Simulation summary

According to PBEsol+DMFT, Y3Rh2PdIn3 (space group P-62m) has a largest local d moment surviving at long times in the paramagnet of 0.034 Bohr magnetons, a largest instantaneous d-shell magnetic moment of 1.167 Bohr magnetons and a mass enhancement m*/m of 1.023.
According to PBEsol+DMFT, VRe2 (space group Fd-3m) has a largest local d moment surviving at long times in the paramagnet of 0.771 Bohr magnetons, a largest instantaneous d-shell magnetic moment of 2.063 Bohr magnetons and a mass enhancement m*/m of 1.453.
At the PBEsol+DMFT level, Ti2GaN (space group P63/mmc) shows a largest local d moment surviving at long times in the paramagnet of 0.080 Bohr magnetons, a largest instantaneous d-shell magnetic moment of 1.549 Bohr magnetons and a mass enhancement m*/m of 1.170.
According to PBEsol+DMFT, ScTaCo4Ga2 (space group P-6m2) has a largest local d moment surviving at long times in the paramagnet of 0.371 Bohr magnetons, a largest instantaneous d-shell magnetic moment of 1.460 Bohr magnetons and a mass enhancement m*/m of 1.534.
At the PBEsol+DMFT level, Co2Ge (dicobalt germanide) (space group Pnma) shows a largest local d moment surviving at long times in the paramagnet of 0.342 Bohr magnetons, a largest instantaneous d-shell magnetic moment of 1.436 Bohr magnetons and a mass enhancement m*/m of 1.650.
At the PBEsol+DMFT level, Mn5CuGe2 (space group Amm2) (-3% uniaxial strain along [010], other dimensions held) shows a largest local d moment surviving at long times in the paramagnet of 2.768 Bohr magnetons and a largest instantaneous d-shell magnetic moment of 3.138 Bohr magnetons.
According to PBEsol+DMFT, Mn5Fe4Pd (space group P4/mmm) has a largest local d moment surviving at long times in the paramagnet of 3.364 Bohr magnetons and a largest instantaneous d-shell magnetic moment of 3.567 Bohr magnetons.
According to PBEsol+DMFT, La3Rh2CdGa2 (space group Amm2) (on the lattice of La3Rh2InGa2) has a largest local d moment surviving at long times in the paramagnet of 0.019 Bohr magnetons, a largest instantaneous d-shell magnetic moment of 1.178 Bohr magnetons and a mass enhancement m*/m of 1.029.
At the PBEsol+DMFT level, PdNb2Se6 (space group C2/m) ((100) biaxial strain, ε = -1%) shows a largest local d moment surviving at long times in the paramagnet of 0.072 Bohr magnetons, a largest instantaneous d-shell magnetic moment of 1.673 Bohr magnetons and a mass enhancement m*/m of 1.066.
According to PBEsol+DMFT, Ti4MnAu3 (space group P4/mmm) has a largest local d moment surviving at long times in the paramagnet of 0.498 Bohr magnetons, a largest instantaneous d-shell magnetic moment of 1.815 Bohr magnetons and a mass enhancement m*/m of 1.399.
At the PBEsol+DMFT level, VCu5 (space group Cmmm) (in the VIr5 lattice) shows a largest local d moment surviving at long times in the paramagnet of 3.015 Bohr magnetons and a largest instantaneous d-shell magnetic moment of 3.273 Bohr magnetons.
At the PBEsol+DMFT level, CoSn2 (cobalt distannide) (space group I4/mcm) (under uniaxial strain of +1% in the [100] direction) shows a largest local d moment surviving at long times in the paramagnet of 0.180 Bohr magnetons, a largest instantaneous d-shell magnetic moment of 1.397 Bohr magnetons and a mass enhancement m*/m of 1.365.
At the PBEsol+DMFT level, L12 Ni3Ge shows a largest local d moment surviving at long times in the paramagnet of 0.080 Bohr magnetons, a largest instantaneous d-shell magnetic moment of 1.004 Bohr magnetons and a mass enhancement m*/m of 1.551.
At the PBEsol+DMFT level, Mg4RhPd2Ag (space group R-3m) shows a largest local d moment surviving at long times in the paramagnet of 0.052 Bohr magnetons, a largest instantaneous d-shell magnetic moment of 0.870 Bohr magnetons and a mass enhancement m*/m of 1.021.
According to PBEsol+DMFT, MnIrCoGe (space group F-43m) has a largest local d moment surviving at long times in the paramagnet of 3.593 Bohr magnetons and a largest instantaneous d-shell magnetic moment of 3.745 Bohr magnetons.
At the PBEsol+DMFT level, NbW7 (space group P4/mmm) (P = 16 GPa) shows a largest local d moment surviving at long times in the paramagnet of 0.000 Bohr magnetons, a largest instantaneous d-shell magnetic moment of 1.689 Bohr magnetons and a mass enhancement m*/m of 1.009.
According to PBEsol+DMFT, BaMoPO6 (space group P-31c) has a largest local d moment surviving at long times in the paramagnet of 0.907 Bohr magnetons and a largest instantaneous d-shell magnetic moment of 1.653 Bohr magnetons.
According to PBEsol+DMFT, SiPd2 (space group I4/mmm) has a largest local d moment surviving at long times in the paramagnet of 0.018 Bohr magnetons, a largest instantaneous d-shell magnetic moment of 0.717 Bohr magnetons and a mass enhancement m*/m of 1.020.
According to PBEsol+DMFT, Sr2La2NiW2O12 (space group R-3m) (P = 20 GPa) has a largest local d moment surviving at long times in the paramagnet of 1.772 Bohr magnetons and a largest instantaneous d-shell magnetic moment of 1.843 Bohr magnetons.
According to PBEsol+DMFT, ZnV2Se4 (space group C2/m) has a largest local d moment surviving at long times in the paramagnet of 0.862 Bohr magnetons, a largest instantaneous d-shell magnetic moment of 2.012 Bohr magnetons and a mass enhancement m*/m of 1.981.
At the PBEsol+DMFT level, Mn2Co4AlGe (space group P4/mmm) (+1.5% uniaxial strain along [001]) shows a largest local d moment surviving at long times in the paramagnet of 3.361 Bohr magnetons and a largest instantaneous d-shell magnetic moment of 3.552 Bohr magnetons.
According to PBEsol+DMFT, MnFeIr2Co2In2 (space group P-4m2) has a largest local d moment surviving at long times in the paramagnet of 3.813 Bohr magnetons and a largest instantaneous d-shell magnetic moment of 3.939 Bohr magnetons.
According to PBEsol+DMFT, Pt4NiCu5 (space group C2/m) has a largest local d moment surviving at long times in the paramagnet of 0.448 Bohr magnetons, a largest instantaneous d-shell magnetic moment of 1.045 Bohr magnetons and a mass enhancement m*/m of 1.361.
At the PBEsol+DMFT level, Mo2GaSi (space group P6_3/mmc) shows a largest local d moment surviving at long times in the paramagnet of 0.115 Bohr magnetons, a largest instantaneous d-shell magnetic moment of 1.727 Bohr magnetons and a mass enhancement m*/m of 1.135.